Simulation summary

crystal  symmetry  case  theory  result
GaIn6Te4Se3  Cm  neutral Se-on-Te antisite (Se_Te) (site 2 of 4), 42-atom cell  HSE12s  density of states within about 0.4 eV of the Fermi level 0.330 states/eV per atom
Mg6LaSc  P4/mmm  neutral Sc-on-Mg antisite (next to 2 La, 10 Mg and 2 Sc), 32-atom cell  hybrid DFT (HSE06)  density of states within about 0.4 eV of the Fermi level 0.491 states/eV per atom
ScZn2  P-62m  neutral Sc vacancy, 27-atom cell  HISS  density of states within about 0.4 eV of the Fermi level 0.427 states/eV per atom
Ni2PtFe  P4/mmm  Cu atom occupying a Fe lattice site (Cu_Fe), 1 in 8  DFT (r2SCAN)  density of states within about 0.4 eV of the Fermi level 0.568 states/eV per atom; spin polarisation near the Fermi level -53.83 %; net spin moment of the cell 38.48 μB; largest spin moment on one atom 3.363 μB
InTiHfN  P-3m1  neutral Hf-on-Ti antisite (Hf_Ti), 32-atom cell  N12  density of states within about 0.4 eV of the Fermi level 0.448 states/eV per atom
Co8Ta3Ti  P-4m2  vanadium atom occupying a Ta lattice site (next to 12 Co and 4 Ta), 1 in 6  DFT (r2SCAN)  density of states within about 0.4 eV of the Fermi level 1.043 states/eV per atom; spin polarisation near the Fermi level -5.95 %; net spin moment of the cell 22.83 μB; largest spin moment on one atom 1.766 μB
Y5Ge3  P63/mcm  Sc atom occupying an Y lattice site (Sc_Y) (8-fold site), 1 in 20  DFT (LDA)  density of states within about 0.4 eV of the Fermi level 0.690 states/eV per atom
ZnCu14Ge  Amm2  neutral Cu monovacancy (V_Cu) (site 2 of 7), 48-atom cell  DFT (LDA)  density of states within about 0.4 eV of the Fermi level 0.308 states/eV per atom
Y3Zn4Al7  C2/m  -  hybrid DFT (HSE06)  density of states within about 0.4 eV of the Fermi level 0.301 states/eV per atom
Au  Im-3m  -  hybrid DFT (HSE06)  density of states within about 0.4 eV of the Fermi level 0.242 states/eV per atom
Co6Al5Ge  Cmmm  Cu substituting for Co (14-fold site), 16.7% Cu  DFT (r2SCAN)  density of states within about 0.4 eV of the Fermi level 0.306 states/eV per atom; spin polarisation near the Fermi level 20.94 %; net spin moment of the cell 3.462 μB; largest spin moment on one atom 0.938 μB
Sc5GeS5  C2/m  -  HSE12s  density of states within about 0.4 eV of the Fermi level 0.184 states/eV per atom
V3Ta2TiC3  P3m1  -  MS2  density of states within about 0.4 eV of the Fermi level 0.545 states/eV per atom
NiRhSi2  P4mm  Co atom occupying a Ni lattice site (Co_Ni), 12.5% Co  DFT-PBEsol  density of states within about 0.4 eV of the Fermi level 0.446 states/eV per atom
C11b Cr2Al  I4/mmm  Mo substituting for Cr, 5.56% Mo  DFT (r2SCAN)  density of states within about 0.4 eV of the Fermi level 0.716 states/eV per atom
Al2Rh  P-62m  Pd atom occupying a Rh lattice site (Pd_Rh) (site 1 of 2), 5.56% Pd  DFT (r2SCAN)  density of states within about 0.4 eV of the Fermi level 0.280 states/eV per atom